DFT results

According to PBEsol, BaGaSnH (barium gallium tin hydride) [P3m1] (using the SrGaSnH cell parameters) has a lowest optical phonon at the zone centre (negative if imaginary) of 111.3 cm⁻¹.
According to MACE-MPA-0+D3(BJ) (machine-learned potential), CsZnCl3 (cesium zinc chloride) [Pm-3m] has a lowest optical phonon at the zone centre (negative if imaginary) of 38.41 cm⁻¹.
According to optB88-vdW, Ga2InN3 (gallium indium nitride) [I-4m2] has a volume of 13.3 Å³/atom.
At the PBEsol level, BaCO3 [R3m] (uniaxially strained by +4.5% along [0001]) shows a shear modulus (Hill average) of 23.68 GPa, a Young's modulus (Hill average) of 61.12 GPa, an elastic constant C11 of 117.0 GPa, an elastic constant C12 of 42.66 GPa and an elastic constant C13 of 33.75 GPa.